Within r²SCAN + a Boltzmann size-effect model, LuRh3B2 (space group P6/mmm) ((0001) top surface, current in that plane and perpendicular to [11-20], single crystal with fully diffuse surfaces) (remark: not checked against measurements; its bulk resistivity comes from a calculation that missed its lab check) is found to have a resistivity of a 5 nm wide square wire at 295 K of 173 micro-ohm cm, a resistivity of a 10 nm wide square wire at 295 K of 131 micro-ohm cm and a resistivity of a 20 nm wide square wire at 295 K of 109 micro-ohm cm. solid C12H28O4Si (SMILES CC(C)O[Si](OC(C)C)(OC(C)C)OC(C)C) (molecular solid, I41/a, 2 f.u. per primitive cell) was studied in rev-vdW-DF2 (remark: this method missed its lab check on differences between like compounds), where its ZPE(gas) − ZPE(crystal) equals -4.9 kJ mol⁻¹. gaseous Ti(OMe)4⁺ (doublet, cation of: tetramethoxotitanium) was studied in ωB97X-D3(BJ), where its zero-point vibrational energy (ZPVE) equals 4.508 eV. The etch step (*Ge)2(*SiH)GeH + H2O2(g) → (*Ge)(*SiH)GeH(OH) + *Ge(OH) (H2O2 breaking the Ge-Ge back bond) on Si$_{0.5}$Ge$_{0.5}$(100)-(2×1), with one H on each dimer atom (surface area of 1.22 nm² per cell) was studied in r²SCAN+rVV10 (remark: one random arrangement of the alloy), where its ΔZPE of adsorption before reaction equals 0.03 eV. Within LAK on r²SCAN geometries, a Zn atom (neighbours O at 1.94, 1.95, 1.97 and 2.03 Å; nearest metal Zn at 2.82 Å; 4.09 Å from the defect) at interstitial H (charge 0; as H on metal; nearest metals Zn at 1.7 Å, In at 2.1 Å, Zn at 2.4 Å, Zn at 2.9 Å and In at 3.0 Å) in amorphous ternary oxide containing indium and zinc in a mole ratio of 1 to 1 (remark: a learned potential made the glass; the structure isn't a minimum in HSE06; the isotropic part lacks core polarization; this form is never the stable one in HSE06) is found to have a contact hyperfine coupling to the Zn-67 nucleus of 1.6 MHz, a principal ⁶⁷Zn hyperfine coupling constant of smallest magnitude of 0.9 MHz, an intermediate-magnitude principal value of the ⁶⁷Zn hyperfine tensor of -1.0 MHz and a zinc-67 principal hyperfine parameter A of largest magnitude of 4.7 MHz. Within CCSD(T)//ωB97X-D3(BJ), the gas-phase dissociative ionization e⁻ + chd → C6H7 (SMILES [CH]1C=CC=CC1) + H⁺ + 2 e⁻ (parent molecule: 1,3-cyclohexadiene) is found to have a thermochemical threshold at 0 K of 16.83 eV. Within r²SCAN+rVV10, the etch step (*C)3SiH + HF(g) + HF(g) → (*C)3SiF + HF(g) + H2(g) (HF replacing H, with a second HF as the proton's relay) on 4H-SiC(0001) surface with each topmost Si atom terminated by one H atom (simulation cell of 0.98 nm²) (remark: on the hexagonally stacked one of this polytype's two terraces) is found to have a lower bound for the imaginary wavenumber at the transition state of 842 cm^-1. Within PBE0-D3(BJ), the gas-phase reaction Ti(MeCp)(NEtMe)3 → Ti(MeCp)(NEtMe)2 + NEtMe is found to have a Ti-L bond length in the reactant (L = leaving ligand, bound through N) of 1.935 Å, a total Wiberg-Mayer bond order to the dissociating ligand of 0.93, an inverse compliance constant of the breaking bond of 264 N/m, a Q$_{Bader}$(L), L = leaving ligand, reactant geometry of -0.54 e and a D$_{e}$ to unrelaxed fragments of 331 kJ mol⁻¹. the gas-phase abstraction Ru(Me-amd)2(CO)2 + H → Ru(CH3NC(CH3)NCH2)(Me-amd)(CO)2 + H2 (Me-amd: N,N'-dimethylacetamidinate) was studied in ωB97X-D3(BJ), where its molar activation entropy from infinitely separated reactants along the doublet reaction path at 1 bar and 298 K equals -108.3 J/(mol K) and its zero-point energy of the doublet transition state relative to the separated reactants equals -3.8 kJ mol⁻¹. one Ne atom on free-standing pristine monolayer 1T-HfS2 (in its physisorption well) was studied in r²SCAN+rVV10, where its perpendicular distance to the sheet mid-plane equals 4.21 Å, its Bader charge q on the Ne atom equals -0.01 e, its shortest distance between the guest Ne and the S atoms of the sheet equals 3.48 Å, its shortest distance between the guest Ne and the Hf atoms of the sheet equals 4.21 Å, its largest sheet-atom displacement equals 0.00 Å and its total spin magnetic moment equals 0.00 μB. Within scalar-relativistic Hartree-Fock, the Co–Hf pair (neutral atoms, isolated) (state: lowest found, energy reference: free atoms) (remark: not checked against measurements; lacks spin-orbit coupling, which matters here) is found to have an interaction energy ΔE$_{int}$ at 1 Å of 128.4 eV, an interaction energy ΔE$_{int}$ at 1.1 Å of 77.89 eV, an interaction energy ΔE$_{int}$ at 1.2 Å of 48.11 eV, an interaction energy ΔE$_{int}$ at 1.3 Å of 30.54 eV, an interaction energy ΔE$_{int}$ at 1.4 Å of 20.32 eV and an interaction energy ΔE$_{int}$ at 1.5 Å of 14.40 eV. A Zn atom (bonded to 4 O at 1.96 to 2.06 Å) in amorphous InGaZnO4 of low density (5.53 g/cm³) (defect-free, quenched sample 2) was studied in LAK on r²SCAN geometries (remark: such values missed their lab check; a learned potential made the glass; the sign means little, as η is near 1), where its ⁶⁷Zn NMR quadrupolar coupling parameter C_Q equals -10.9 MHz. Within rev-vdW-DF2, H atom transfer from adsorbed MoH$_{2}$ to the Si-terminated Mo$_{3}$Si(110) surface, leaving MoH* (remark: this method puts whole depositions too far uphill) is found to have a reaction energy for separately adsorbed reactants and products of 0.16 eV. Within r²SCAN, an O atom (neighbours Zn at 1.88 Å (which has 4 O), Zn at 1.90 Å (4 O), Zn at 1.95 Å (4 O); 2.34 Å from the defect) at interstitial H (charge -1; as H on metal; nearest metals Ga at 1.6 Å, Zn at 2.0 Å, In at 2.7 Å, Zn at 3.0 Å and Zn at 3.3 Å) in amorphous indium gallium zinc oxide with an atomic ratio of In:Ga:Zn = 4:2:3 (remark: such values missed their lab check; a learned potential made the glass; usually not the lowest form at this charge) is found to have a ¹⁷O quadrupolar coupling constant C_Q of -3.93 MHz and a quadrupolar asymmetry of 0.76. Within RPBE//rev-vdW-DF2, CH$_{3}$CH(CH$_{3}$)NCCH$_{2}$* dissociation into CH$_{3}$CH(CH$_{3}$)N* and CH$_{2}$C* on the Al/Ni-terminated NiAl(110) surface (remark: not checked against measurements) is found to have a reaction energy for separately adsorbed reactants and products of -0.21 eV. the gas-phase ligand exchange Ru(C2H5)Cp(CO)2 + SiH3N(CH3)2 → Ru(N(CH3)2)Cp(CO)2 + SiH3CH2CH3 was studied in transition-state theory with Eckart tunneling on PBE0-D3(BJ)//ωB97X-D3(BJ) (remark: not checked against measurements; part of the path wasn't followed, so the barrier may be higher), where its log₁₀ of the rate coefficient in cm³ molecule⁻¹ s⁻¹ at 100 °C in the high-pressure limit equals -50.3, its log₁₀ of the rate coefficient in cm³ molecule⁻¹ s⁻¹ at 200 °C in the high-pressure limit equals -43.2, its log₁₀ of the rate coefficient in cm³ molecule⁻¹ s⁻¹ at 300 °C in the high-pressure limit equals -38.5 and its log₁₀ of the rate coefficient in cm³ molecule⁻¹ s⁻¹ at 400 °C in the high-pressure limit equals -35.2. the reactant complex of the gas-phase reaction Ru(tmm)(CO)2 + SiH3NHSiH3 → RuH(N(SiH3)2)(tmm)(CO)2 (singlet; second reactant: a molecular model of an imide bridge; surface modeled: silicon nitride; tmm: trimethylenemethane) was studied in ωB97X-D3(BJ), where its H–N distance (bond broken in the reaction) equals 1.01 Å, its Mayer bond order (MBO) of the H–N bond cleaved during the reaction equals 0.90, its Ru-H bond distance (bond that forms during the reaction) equals 4.25 Å, its Mayer bond order of the new Ru–H bond made by the reaction equals 0.00, its Ru-N bond distance (bond that forms during the reaction) equals 3.45 Å and its Mayer bond order of the new Ru–N bond made by the reaction equals 0.00. 4H-SiC:B (P63mc, [B] = 3.0×10²¹ cm⁻³, 6.25% of Si sites) (neutral dopants periodically arranged on hexagonal sites (4 C neighbors, symmetry 3m), undoped lattice constants from r2SCAN, SOC omitted) was studied in HSE06 on r²SCAN geometries (remark: not checked against measurements), where its calculated band gap of the pristine host equals 3.137 eV. An O atom (bonded to 3 Ga; 3.85 Å from the defect) (the higher in coupling of 2 such) at interstitial H (charge +1; as a hydroxyl; nearest metals Ga at 2.4 Å, Ga at 2.6 Å, In at 2.7 Å, Ga at 2.9 Å and Ga at 3.6 Å) in amorphous In-Ga oxide (In:Ga = 1:5) was studied in LAK on r²SCAN geometries (remark: such values missed their lab check; a learned potential made the glass), where its ¹⁷O quadrupolar coupling constant C_Q equals 5.79 MHz. Within PBEsol ΔSCF on r²SCAN+rVV10 geometries, an F atom (in C4F6; bonded to C, and to Ta of the surface; one of 2 alike) of reacted octafluorocyclobutane (split into C4F6 (on Ta) and 2 × F (on Ta)) on bare, distorted (100) surface of cubic TaN (coverage 0.65 × 10¹⁴ cm⁻²) (remark: its lab check passed, but had no case like this; the thin slab distorts; the surface is metastable, as it has a lower form; the slab is probably too thin, so it may be 0.4 eV off; other products may be lower) is found to have an E$_{B}$(F 1s) (E$_{F}$ = 0, calibrated to one experimental line) of 688.22 eV. polar Pca2₁ HfO$_{2}$ containing Be on 3.12% of cation sites together with compensating O-site vacancies on 1.56% of O sites ((001) film, -2% biaxial strain, one Hf$_{31}$BeO$_{63}$ SQS) was studied in r²SCAN (remark: not checked against measurements), where its one third of the trace of the static dielectric tensor at fixed strain equals 20.2, its low-frequency dielectric constant along the growth direction at constant strain equals 21.7, its average high-frequency dielectric constant ε$_{∞}$ equals 4.65, its ε$_{a}$ at fixed strain (static, long axis) equals 17.7, its clamped static relative permittivity along b equals 21.2 and its static dielectric constant along the polar c axis at fixed strain equals 21.7. An ordered monolayer of the alcohol C18H38O (R-OH → RO* + ½ H2, R = octadecyl) on bare W(110) (4.04 molecules per nm², 2 per cell) was studied in BEEF-vdW on rev-vdW-DF2 geometries (remark: not checked against measurements), where its per-molecule reaction energy ΔE$_{r}$ (from the uncoated surface and gaseous reactant, ΔE$_{r}$ < 0 favorable) equals -2.31 eV and its φ (uncoated substrate) equals 5.07 eV. The ligand transfer O* + SiF4 → O-SiF3* + F*, which hands F to a top Al atom (originally bonded to 3 O) on clean a-Al$_{2}$O$_{3}$ (surface area of 1.11 nm² per cell) was studied in ωB97M-V//r²SCAN+rVV10 (remark: not checked against measurements; one patch of a glass that a learned potential made; the saddle may be that of another motion), where its activation energy from the adsorbed state equals 0.00 eV, its apparent activation barrier relative to the separated reactants equals -2.08 eV, its reverse activation energy equals 0.04 eV and its effective activation energy E$_{a}$,eff (largest uphill climb from any state to a later one) equals 0.00 eV. Si-C cleavage by F⁻(aq) in Si(OH)$_{3}$-CH$_{2}$SiH$_{3}$ (cluster model for SiC or SiCO) (2 additional explicit water molecules, 1 M etchant, associative mechanism) was studied in PBE0-D3(BJ)/SMD//B3LYP-D4 (remark: this method missed its lab check), where its Gibbs free energy barrier at 25 °C (largest rise from the reactants or any preceding minimum) equals 120.5 kJ mol⁻¹ and its base-10 logarithm of the per-bond Eyring rate in s⁻¹ at 25 °C and an etchant concentration of 1 mol L⁻¹ equals -8.3.